Compound & Space group & Theory & Result \\
\hline
Ca2In3Sn & Pmm2, No. 25 & r²SCAN & avg. Bader vol. (Ca) 15.6 Å3; avg. Bader vol. (In) 31.8 Å3; avg. Bader vol. (Sn) 34.7 Å3 \\
Na2YMnSe4 & P2/m, No. 10 & r²SCAN & volume per atom 23.7 Å^3/atom \\